Q: What does PET-OMat-S (machine-learned potential) give for Ni2PtMn (No. 123)?
A: The shear modulus (Hill average) is 94.73 GPa, the Young's modulus (Hill average) is 238.7 GPa, the elastic constant C11 is 244.3 GPa, the elastic constant C12 is 130.2 GPa, the elastic constant C13 is 125.8 GPa and the elastic constant C33 is 238.0 GPa.

Q: What does rVV10 give for lutetium oxyiodide (LuOI) (No. 129)?
A: The shear modulus (Hill average) is 24.27 GPa, the Young's modulus (Hill average) is 60.72 GPa, the elastic constant C11 is 136.4 GPa, the elastic constant C12 is 33.41 GPa and the elastic constant C13 is 14.53 GPa.